Simulation summary

Crystal & Functional & Remark & Result \\
\hline
AlCl3F on Al-terminated Al3Ti(110) & rev-vdW-DF2 & some starts fell apart, so it may be short-lived & shortest bond from adsorbate Al to surface Ti 2.77 Å; shortest bond from adsorbate Al to surface Al 2.83 Å; shortest bond from adsorbate Cl to surface Al 2.32 Å; shortest bond from adsorbate F to surface Al 1.86 Å; longest Al-Cl bond length within the adsorbate 2.53 Å; Al-F bond length within the adsorbate 1.90 Å \\
AlClF2 on Al-terminated γ-TiAl(110) & rev-vdW-DF2 & - & shortest bond from adsorbate Al to surface Ti 2.76 Å; shortest bond from adsorbate Al to surface Al 2.77 Å; shortest bond from adsorbate F to surface Al 1.90 Å; Al-Cl bond length within the adsorbate 2.15 Å; Al-F bond length within the adsorbate 1.84 Å \\